Simulation summary

Q: What does r2SCAN give for an N vacancy with added H near the interface of SiO2 on the polar faces of GaN (at a depth of 1.3 Å in GaN, measured from interface 1 between its Ga face (0001) and SiO2) (remark: one site in one model; one charge is only metastable; the passivant doesn't stay bonded at the defect; includes a wider rearrangement of the stack; the same calculation in HSE06 missed its lab check)?
A: The defect transition level (-1/-2) above EV of GaN is 2.67 eV.

Task: estimate the HSE06 result for a near-interface N dangling bond with two Si back bonds for Si3N4 on polar-oriented GaN (5.4 Å deep in a-Si3N4 on Ga-face GaN (0001), interface 1) (remark: one site in one model; this method missed its lab check).
Answer: defect transition level (+1/0) above EV of GaN 1.60 eV and defect transition level (0/-1) above EV of GaN 1.80 eV